PBE0@PBE predicts that P-AuBr (biaxially strained by +1.6% in the (001) plane, cell otherwise fixed) has a calculated smallest direct gap of 3.235 eV.

GW (G0W0 from PBEsol) gives antifluorite Be2C a calculated smallest direct gap of 5.303 eV.